First-principles data

Task: estimate the DFT (PBEsol) result for fcc Ru.
Answer: average DOS within approximately ±0.2 eV of the Fermi level 1.045 states/eV per atom, average band velocity magnitude at EF 6.956 10⁵ m/s, shear modulus (VRH average) 208.4 GPa, Young's modulus (Voigt–Reuss–Hill average) 520.3 GPa, elastic tensor component C11 527.6 GPa and elastic tensor component C44 275.9 GPa
When Ru (P63/mmc) is measured, the shear modulus is 172 GPa and the Young's modulus is 412 GPa (approximate).

Q: What does WC give for Fe2PtPd (space group P4/mmm)?
A: The average DOS within approximately ±0.2 eV of the Fermi level is 0.670 states/eV per atom, the average band velocity magnitude at EF is 4.526 10⁵ m/s, the near-EF spin polarization is -51.00 % and the maximum atom-resolved spin moment is 2.887 μ_B.